Computed values

At the r2SCAN on HSE06 geometries level, Nb on Zr's site in monoclinic ZrO2 (space group P21/c) (charge -1, spin 1, about C1 symmetry) shows a net spin on all the Nb atoms of 1.39 electrons, a net spin on all the O atoms of 0.42 electrons and a net spin on all the Zr atoms of 0.19 electrons.